| crystal | space group | experiment | functional | result |
|---|---|---|---|---|
| ZnBe2Te3 | Imm2, #44 | - | r2SCAN+rVV10 | ρ_calc 5.34 g/cm³; energy above the convex hull of competing phases 9 meV atom⁻¹; atomisation energy per atom 3.30 eV per atom |
| Sr5W3O14 | Aea2, #41 | - | DFT (r2SCAN) | ρ_calc 6.39 g/cm³; energy above the convex hull of competing phases 68 meV atom⁻¹; atomisation energy per atom 6.18 eV per atom |
| TiRhZn | P-3m1 | - | DFT (r2SCAN) | ρ_calc 8.30 g/cm³; energy above the convex hull of competing phases 26 meV atom⁻¹; atomisation energy per atom 4.51 eV per atom; electronic density of states at the Fermi level N(E_F) 0.46 per eV per atom |
| NaZn4As3 | R-3m, #166 | - | r2SCAN+rVV10 | ρ_calc 5.32 g/cm³; energy above the convex hull of competing phases -15 meV atom⁻¹; atomisation energy per atom 2.47 eV per atom |
| Mn3Ir | P6_3/mmc, #194 | Mn3Ir (L12 (AuCu3 type), Pm-3m): density = 11070 kg/m³ | DFT (r2SCAN) | ρ_calc 10.49 g/cm³; energy above the convex hull of competing phases 28 meV atom⁻¹; atomisation energy per atom 4.54 eV per atom; electronic density of states at the Fermi level N(E_F) 0.51 per eV per atom |
| As3O3S | R-3, #148 | - | DFT (r2SCAN) | ρ_calc 4.12 g/cm³; energy above the convex hull of competing phases 325 meV atom⁻¹; atomisation energy per atom 3.50 eV per atom; electronic density of states at the Fermi level N(E_F) 0.28 per eV per atom |
| Li3Pd4 | I4/mmm | - | r2SCAN+rVV10 | ρ_calc 8.18 g/cm³; energy above the convex hull of competing phases 48 meV atom⁻¹; atomisation energy per atom 3.54 eV per atom; electronic density of states at the Fermi level N(E_F) 0.37 per eV per atom |
| CdAsP | Pna2_1, #33 | - | r2SCAN+rVV10 | ρ_calc 4.86 g/cm³; energy above the convex hull of competing phases 33 meV atom⁻¹; atomisation energy per atom 2.77 eV per atom |